When the etch step (*Ge)2(*GeH)Ge(NH2) + HCl(g) → (*Ge)2GeCl(NH2) + *GeH2 (HCl breaking the Ge-Ge dimer bond) on H-terminated Ge(100)-(2×1) (one H per dimer atom) (A_cell = 1.28 nm²) is calculated with r²SCAN+rVV10 (remark: a proton is already shared or passed in the adsorbed state), the zero-point contribution to the activation barrier measured from the adsorbed reactant is -0.21 eV and the ZPE(adsorbed reactant state) − ZPE(separated reactants) is 0.18 eV.
When the etch step (*O)2SiF(OH) + HF(g) + NH3(g) → (*O)SiF2(OH) + *OH + NH3(g) (HF breaking the Si-O back bond, with NH3 as the proton's relay) on α-quartz SiO₂(0001) with 9.7 OH per nm², all in geminal Si(OH)2 pairs (1.44 nm² slab cell) is calculated with r²SCAN+rVV10, the zero-point energy contribution to the activation energy from the adsorbed state is -0.06 eV, the zero-point correction to the apparent activation barrier, measured from the separated reactants is 0.17 eV and the ΔZPE of reaction (separated reactants → separated products) is 0.09 eV.
We ran r²SCAN+rVV10 on the reaction O-H* + O-Ti(OH)3* → (O)2Ti(OH)2* + H2O (condensation; following O-H* + TiCl4 → O-TiCl3* + HCl and then O-TiCl3* + H2O → O-TiCl2(OH)* + HCl and then O-TiCl2(OH)* + H2O → O-TiCl(OH)2* + HCl and then O-TiCl(OH)2* + H2O → O-Ti(OH)3* + HCl; the grafted Ti is bonded to two O of the surface) on hydroxylated anatase TiO₂(001), OH_t density = 4.7 nm⁻² (t = terminal) (in-plane supercell area 1.28 nm²) and found that its zero-point correction to the activation barrier is -0.07 eV and its change in zero-point energy on reaction to the separated products is -0.07 eV.
When the reaction SiH2Br2(g) → SiH2Br* + Br* (dissociative adsorption) at two neighbouring rebonded atoms at a step's foot (bare Si and bare Si) on otherwise H-covered Si(001)-2×1 with rebonded SB steps (4.73 nm² cell) is calculated with r²SCAN+rVV10, the ZPE contribution to the surface reaction barrier E_a, referenced to the adsorbed reactant is -0.01 eV, the ΔZPE of the transition state relative to the separated reactants is -0.01 eV, the change in the pre-reaction adsorption energy on including ZPE is 0.00 eV and the zero-point vibrational energy (ZPVE) correction to the reaction energy of the product relative to the separated reactants is 0.02 eV.
When the reaction C3H8(g) → CH(CH3)2* + H* (dissociative adsorption; CH(CH3)2 goes to the Ga atom and H to the N atom) at two bonded surface atoms (bare Ga and bare N) on pristine GaN(112̄0) (A_cell = 1.14 nm²) is calculated with r²SCAN+rVV10, the zero-point vibrational energy (ZPVE) correction to the barrier from the adsorbed state is -0.13 eV, the zero-point energy of the transition state relative to that of the isolated reactants is -0.11 eV, the vibrational zero-point contribution to the adsorption energy ΔE_ads in the pre-reaction complex is 0.02 eV and the zero-point energy correction to ΔE_rxn (separated reactants → product) is 0.01 eV.
When the reaction CH2CH(CH3)2* → H* + CH2C(CH3)2(g) (β-hydride elimination; the group's β H atom goes to a surface Ge atom that is two bonds from its site) at the two atoms of one dimer (Ge-CH2CH(CH3)2 and Ge-H) on otherwise adsorbate-free Si(001)(2×1) whose topmost atomic layer is Ge (A_cell = 2.36 nm²) is calculated with r²SCAN+rVV10, the zero-point correction to the activation barrier is -0.17 eV.
We ran r²SCAN+rVV10 on the ligand transfer F* + TiCl4 → Cl* + TiFCl3, which hands Cl to a top Ca atom (originally bonded to 7 F) on CaF₂ surface with (111) orientation (1.52 nm² slab cell) and found that its zero-point energy contribution to the activation energy from the adsorbed state is 0.01 eV, its zero-point correction to the apparent activation barrier, measured from the separated reactants is 0.04 eV, its ZPE contribution to the adsorption energy of the unreacted adsorbed state is 0.03 eV and its ΔZPE of reaction (separated reactants → separated products) is 0.01 eV.
When the reaction GeCl4(g) → GeCl3* + Cl* (dissociative adsorption; GeCl3 goes to the Sn atom and Cl to the Ge atom) at neighbouring atoms of two dimers in one row (bare Ge and bare Sn) on otherwise H-passivated Ge(001)-2×1 surface (in-plane supercell area 2.56 nm²) is calculated with r²SCAN+rVV10, the ZPE contribution to the surface reaction barrier E_a, referenced to the adsorbed reactant is -0.01 eV, the ΔZPE of the transition state relative to the separated reactants is 0.00 eV, the change in the pre-reaction adsorption energy on including ZPE is 0.01 eV and the zero-point vibrational energy (ZPVE) correction to the reaction energy of the product relative to the separated reactants is 0.02 eV.